At the DFT-r2SCAN level, Pr2O2CN2 (P-3m1) shows an average electron effective mass of 1.10 m₀.